First-principles data

Within r2SCAN+rVV10 shifted to the HSE06 gap, Ba2S6TaY (space group R-3m, No. 166) is found to have a calculated offset of the absorption onset above the band gap of 0.33 eV, an energy at which direct absorption first reaches 10 per micrometre of 2.06 eV, an absorption coefficient at 589 nm from direct transitions of 12 per μm and an ideal solar cell efficiency η (thickness L = 0.5 μm, direct absorption) of 23.3 %.

Within r2SCAN+rVV10 shifted to the HSE06 gap, BC9N2Br2Cl5F2 (space group P-1) is found to have a calculated offset of the absorption onset above the band gap of 0.05 eV, an energy at which direct absorption first reaches 10 per micrometre of 2.21 eV, an absorption coefficient at 589 nm from direct transitions of 0.00 per μm and an ideal solar cell efficiency η (thickness L = 0.5 μm, direct absorption) of 18.3 %.

AgAsNa2 (space group Cmcm, No. 63) was studied in r2SCAN shifted to the HSE06 gap, where its calculated offset of the absorption onset above the band gap equals 0.30 eV, its energy at which direct absorption first reaches 10 per micrometre equals 1.70 eV, its absorption coefficient at 589 nm from direct transitions equals 25 per μm and its ideal solar cell efficiency η (thickness L = 0.5 μm, direct absorption) equals 27.4 %.

Within r2SCAN+rVV10 shifted to the HSE06 gap, ordered Hg0.25Cd0.75Te (space group I-42m, No. 121) is found to have a calculated offset of the absorption onset above the band gap of 0.03 eV, an energy at which direct absorption first reaches 10 per micrometre of 2.40 eV, an absorption coefficient at 589 nm from direct transitions of 7.2 per μm and an ideal solar cell efficiency η (thickness L = 0.5 μm, direct absorption) of 31.6 %.

Within r2SCAN shifted to the HSE06 gap, BeCd4S5 (space group I-4, No. 82) is found to have a calculated offset of the absorption onset above the band gap of 0.03 eV, an energy at which direct absorption first reaches 10 per micrometre of 3.73 eV, an absorption coefficient at 589 nm from direct transitions of 0.00 per μm and an ideal solar cell efficiency η (thickness L = 0.5 μm, direct absorption) of 10.0 %.

Within r2SCAN+U shifted to the HSE06 gap, FeLaMnO5 (space group Pbam, No. 55) is found to have a calculated offset of the absorption onset above the band gap of 0.94 eV, an energy at which direct absorption first reaches 10 per micrometre of 3.62 eV, an absorption coefficient at 589 nm from direct transitions of 0.00 per μm and an ideal solar cell efficiency η (thickness L = 0.5 μm, direct absorption) of 1.9 %.

Within r2SCAN shifted to the HSE06 gap, BaCuLaO6Ti (space group Pmma, No. 51) is found to have a calculated offset of the absorption onset above the band gap of 0.14 eV, an energy at which direct absorption first reaches 10 per micrometre of 2.22 eV, an absorption coefficient at 589 nm from direct transitions of 6.2 per μm and an ideal solar cell efficiency η (thickness L = 0.5 μm, direct absorption) of 23.0 %.

Cu2I4Te (space group I4/m, No. 87) was studied in r2SCAN+rVV10 shifted to the HSE06 gap, where its calculated offset of the absorption onset above the band gap equals 0.18 eV, its energy at which direct absorption first reaches 10 per micrometre equals 2.36 eV, its absorption coefficient at 589 nm from direct transitions equals 0.14 per μm and its ideal solar cell efficiency η (thickness L = 0.5 μm, direct absorption) equals 17.7 %.

Within r2SCAN+rVV10 shifted to the HSE06 gap, ScSe3Si (space group R-3, No. 148) is found to have a calculated offset of the absorption onset above the band gap of 0.13 eV, an energy at which direct absorption first reaches 10 per micrometre of 2.95 eV, an absorption coefficient at 589 nm from direct transitions of 0.00 per μm and an ideal solar cell efficiency η (thickness L = 0.5 μm, direct absorption) of 17.9 %.

Within r2SCAN+rVV10 shifted to the HSE06 gap, CsFeScTe3 (space group P21/m) is found to have a calculated offset of the absorption onset above the band gap of 0.45 eV, an energy at which direct absorption first reaches 10 per micrometre of 1.63 eV, an absorption coefficient at 589 nm from direct transitions of 13 per μm and an ideal solar cell efficiency η (thickness L = 0.5 μm, direct absorption) of 20.6 %.

Ni2PtS6 (space group C2/m, No. 12) was studied in r2SCAN+rVV10 shifted to the HSE06 gap, where its calculated offset of the absorption onset above the band gap equals 0.33 eV, its energy at which direct absorption first reaches 10 per micrometre equals 1.29 eV, its absorption coefficient at 589 nm from direct transitions equals 50 per μm and its ideal solar cell efficiency η (thickness L = 0.5 μm, direct absorption) equals 14.0 %.

Within r2SCAN+U shifted to the HSE06 gap, BaF7Mo (space group P2_1/c, No. 14) is found to have a calculated offset of the absorption onset above the band gap of 0.62 eV, an energy at which direct absorption first reaches 10 per micrometre of 5.82 eV, an absorption coefficient at 589 nm from direct transitions of 0.00 per μm and an ideal solar cell efficiency η (thickness L = 0.5 μm, direct absorption) of 4.8 %.

Ca2NaO4Rh (space group Cmmm, No. 65) was studied in r2SCAN shifted to the HSE06 gap, where its calculated offset of the absorption onset above the band gap equals 0.51 eV, its energy at which direct absorption first reaches 10 per micrometre equals 3.88 eV, its absorption coefficient at 589 nm from direct transitions equals 0.00 per μm and its ideal solar cell efficiency η (thickness L = 0.5 μm, direct absorption) equals 2.1 %.

rhombohedral AgBiSe2 (space group R-3m) was studied in r2SCAN shifted to the HSE06 gap, where its calculated offset of the absorption onset above the band gap equals 0.68 eV, its energy at which direct absorption first reaches 10 per micrometre equals 1.83 eV, its absorption coefficient at 589 nm from direct transitions equals 23 per μm and its ideal solar cell efficiency η (thickness L = 0.5 μm, direct absorption) equals 11.8 %.

KZnAs (space group P-6m2) was studied in r2SCAN+rVV10 shifted to the HSE06 gap, where its calculated offset of the absorption onset above the band gap equals 0.13 eV, its energy at which direct absorption first reaches 10 per micrometre equals 1.99 eV, its absorption coefficient at 589 nm from direct transitions equals 12 per μm and its ideal solar cell efficiency η (thickness L = 0.5 μm, direct absorption) equals 28.1 %.

NO3Sr2Ta (space group Immm, No. 71) was studied in r2SCAN shifted to the HSE06 gap, where its calculated offset of the absorption onset above the band gap equals 0.03 eV, its energy at which direct absorption first reaches 10 per micrometre equals 4.05 eV, its absorption coefficient at 589 nm from direct transitions equals 1.7 per μm and its ideal solar cell efficiency η (thickness L = 0.5 μm, direct absorption) equals 21.0 %.

Within r2SCAN shifted to the HSE06 gap, KLiRuF6 (space group P312) is found to have a calculated offset of the absorption onset above the band gap of 0.01 eV, an energy at which direct absorption first reaches 10 per micrometre of 6.25 eV, an absorption coefficient at 589 nm from direct transitions of 0.00 per μm and an ideal solar cell efficiency η (thickness L = 0.5 μm, direct absorption) of 2.5 %.

As2Ca5Sb2 (space group Cmce, No. 64) was studied in r2SCAN+rVV10 shifted to the HSE06 gap, where its calculated offset of the absorption onset above the band gap equals 0.46 eV, its energy at which direct absorption first reaches 10 per micrometre equals 2.46 eV, its absorption coefficient at 589 nm from direct transitions equals 3.6 per μm and its ideal solar cell efficiency η (thickness L = 0.5 μm, direct absorption) equals 16.8 %.

Within r2SCAN+rVV10 shifted to the HSE06 gap, CuMnRb2Se4 (space group Fddd, No. 70) is found to have a calculated offset of the absorption onset above the band gap of 0.10 eV, an energy at which direct absorption first reaches 10 per micrometre of 0.67 eV, an absorption coefficient at 589 nm from direct transitions of 5.9 per μm and an ideal solar cell efficiency η (thickness L = 0.5 μm, direct absorption) of 5.3 %.

Within r2SCAN+U shifted to the HSE06 gap, Fe2NiO24P6V3 (space group P1, No. 1) is found to have a calculated offset of the absorption onset above the band gap of 0.03 eV, an energy at which direct absorption first reaches 10 per micrometre of 2.75 eV, an absorption coefficient at 589 nm from direct transitions of 0.76 per μm and an ideal solar cell efficiency η (thickness L = 0.5 μm, direct absorption) of 18.5 %.

ordered TiI0.5Br1.5 (space group Pmn2_1, No. 31) was studied in r2SCAN+U+rVV10 shifted to the HSE06 gap, where its calculated offset of the absorption onset above the band gap equals 0.13 eV, its energy at which direct absorption first reaches 10 per micrometre equals 3.69 eV, its absorption coefficient at 589 nm from direct transitions equals 0.00 per μm and its ideal solar cell efficiency η (thickness L = 0.5 μm, direct absorption) equals 7.5 %.

Ir5Nb4Sb5 (space group I-4, No. 82) was studied in r2SCAN shifted to the HSE06 gap, where its calculated offset of the absorption onset above the band gap equals 0.61 eV, its energy at which direct absorption first reaches 10 per micrometre equals 2.06 eV, its absorption coefficient at 589 nm from direct transitions equals 11 per μm and its ideal solar cell efficiency η (thickness L = 0.5 μm, direct absorption) equals 15.7 %.

Within r2SCAN+rVV10 shifted to the HSE06 gap, CrCsNpS4 (space group P-1, No. 2) is found to have a calculated offset of the absorption onset above the band gap of 0.10 eV, an energy at which direct absorption first reaches 10 per micrometre of 1.24 eV, an absorption coefficient at 589 nm from direct transitions of 19 per μm and an ideal solar cell efficiency η (thickness L = 0.5 μm, direct absorption) of 29.4 %.

C17H19ClN2Ti (space group P-1, No. 2) was studied in r2SCAN+rVV10 shifted to the HSE06 gap, where its calculated offset of the absorption onset above the band gap equals 0.23 eV, its energy at which direct absorption first reaches 10 per micrometre equals 3.31 eV, its absorption coefficient at 589 nm from direct transitions equals 0.00 per μm and its ideal solar cell efficiency η (thickness L = 0.5 μm, direct absorption) equals 4.7 %.

Within r2SCAN shifted to the HSE06 gap, CrHfS6Sc2 (space group R3, No. 146) is found to have a calculated offset of the absorption onset above the band gap of 0.03 eV, an energy at which direct absorption first reaches 10 per micrometre of 1.58 eV, an absorption coefficient at 589 nm from direct transitions of 17 per μm and an ideal solar cell efficiency η (thickness L = 0.5 μm, direct absorption) of 30.5 %.

ErMgInS4 (space group Imma) was studied in r2SCAN shifted to the HSE06 gap (remark: 4f levels left out), where its calculated offset of the absorption onset above the band gap equals 0.11 eV, its energy at which direct absorption first reaches 10 per micrometre equals 3.73 eV, its absorption coefficient at 589 nm from direct transitions equals 1.7 per μm and its ideal solar cell efficiency η (thickness L = 0.5 μm, direct absorption) equals 22.0 %.

Within r2SCAN+rVV10 shifted to the HSE06 gap, AtBa2Sb (space group R-3m, No. 166) is found to have a calculated offset of the absorption onset above the band gap of 0.07 eV, an energy at which direct absorption first reaches 10 per micrometre of 2.15 eV, an absorption coefficient at 589 nm from direct transitions of 9.0 per μm and an ideal solar cell efficiency η (thickness L = 0.5 μm, direct absorption) of 27.6 %.

Within r2SCAN shifted to the HSE06 gap, BiNpO8Y2 (space group Cmmm, No. 65) is found to have a calculated offset of the absorption onset above the band gap of 0.05 eV, an energy at which direct absorption first reaches 10 per micrometre of 1.32 eV, an absorption coefficient at 589 nm from direct transitions of 0.00 per μm and an ideal solar cell efficiency η (thickness L = 0.5 μm, direct absorption) of 21.4 %.

Within r2SCAN shifted to the HSE06 gap, Rb2Hg(CO3)2 (space group C2/m) is found to have a calculated offset of the absorption onset above the band gap of 0.69 eV, an energy at which direct absorption first reaches 10 per micrometre of 5.41 eV, an absorption coefficient at 589 nm from direct transitions of 0.00 per μm and an ideal solar cell efficiency η (thickness L = 0.5 μm, direct absorption) of 2.9 %.

Within r2SCAN+U shifted to the HSE06 gap, LaO7Ti3 (space group P2_1/m, No. 11) is found to have a calculated offset of the absorption onset above the band gap of 0.08 eV, an energy at which direct absorption first reaches 10 per micrometre of 1.46 eV, an absorption coefficient at 589 nm from direct transitions of 20 per μm and an ideal solar cell efficiency η (thickness L = 0.5 μm, direct absorption) of 29.7 %.

Within r2SCAN+U shifted to the HSE06 gap, MoO(PO4) (space group P-1) is found to have a calculated offset of the absorption onset above the band gap of 0.41 eV, an energy at which direct absorption first reaches 10 per micrometre of 3.79 eV, an absorption coefficient at 589 nm from direct transitions of 0.00 per μm and an ideal solar cell efficiency η (thickness L = 0.5 μm, direct absorption) of 8.2 %.

AmBr6Na3 (space group R3, No. 146) was studied in r2SCAN+rVV10 shifted to the HSE06 gap, where its calculated offset of the absorption onset above the band gap equals 0.05 eV, its energy at which direct absorption first reaches 10 per micrometre equals 3.73 eV, its absorption coefficient at 589 nm from direct transitions equals 0.00 per μm and its ideal solar cell efficiency η (thickness L = 0.5 μm, direct absorption) equals 4.8 %.